Calculated properties

Compound; Symmetry; Method; Remark; Enthalpy of mixing ΔH_mix from the P4/mmm end members Ti3Ru2Cu and Ti3Ru2Rh [meV atom⁻¹]
tetragonal Ti6Ru4CuRh; I4/mmm; vdW-DF-C09; doubtful: it includes the strain energy of another functional's geometry; -4.294